Computed values

HSE06 predicts that SrCaRuH6 (space group F-43m) (remark: doubtful: it includes the strain energy of another functional's geometry) has an energy relative to the composition-weighted average of Sr2RuH6 and Ca2RuH6 in their Fm-3m forms of 11.02 meV/atom.